First-principles data

Compound	System	Functional	Remark	Vacuum potential energy step change from the unmodified surface, relative to the deep-slab potential [eV]
β-Si3N4(0001) bearing 6.0 OH and 6.0 NH per nm², following the adsorption of 4.0 HCl per nm²	simulation cell with a 1.50 nm² cross-section parallel to the surface	rev-vdW-DF2//r²SCAN+rVV10	a rebuilt layer, which a real surface needn't reach; the starting surface has a lower form	0.13